{"formula": "NbGe₃", "sg": "Pm3̄n", "case": "neutral niobium monovacancy (VNb), supercell size: 32 atoms, chemical potential limit: Nb-rich", "xc": "r2SCAN", "defect formation enthalpy ΔHf [eV]": 0.72}
{"formula": "YSc₃InN₅", "sg": "Cm", "case": "neutral scandium monovacancy (VSc) (site 3 of 3), 30 atoms per supercell, pure elements as reference", "xc": "LAK", "remark": "doubtful: it includes the strain energy of another functional's geometry", "defect formation enthalpy ΔHf [eV]": 9.34}
{"formula": "FeCoNi₆", "sg": "P4/mmm", "case": "neutral nickel monovacancy (VNi) (next to 4 Co and 8 Ni), 32 atoms per supercell, pure elements as reference", "xc": "PBEsol", "defect formation enthalpy ΔHf [eV]": 1.85}
{"formula": "ordered In₀.₇₅Ga₀.₂₅P₀.₅As₀.₅", "sg": "P3m1", "case": "neutral native gallium interstitial (Gaᵢ), 32 atoms per supercell, pure elements as reference", "xc": "r2SCAN", "remark": "doubtful: it includes the strain energy of another functional's geometry", "defect formation enthalpy ΔHf [eV]": 2.43}
{"formula": "PdTaNbS6", "sg": "Cm", "case": "neutral S interstitial, 27-atom cell, from the pure elements", "xc": "PBE+D3(BJ)", "defect formation enthalpy ΔHf [eV]": 1.17}
{"formula": "LiBSiO4", "sg": "I-4", "case": "neutral B-on-Si antisite, 35-atom cell, from the pure elements", "xc": "PW91", "remark": "doubtful: it includes the strain energy of another functional's geometry", "defect formation enthalpy ΔHf [eV]": 3.37}
{"formula": "InCu₇O₄", "sg": "C2/m", "case": "neutral copper monovacancy (VCu) (site 4 of 4), 24 atoms per supercell, pure elements as reference", "xc": "r²SCAN+D4", "defect formation enthalpy ΔHf [eV]": 0.54}
{"formula": "In4Al2As3Sb3", "sg": "P1", "case": "neutral Sb vacancy (next to 4 In), 24-atom cell, from the pure elements", "xc": "PBE", "defect formation enthalpy ΔHf [eV]": 1.60}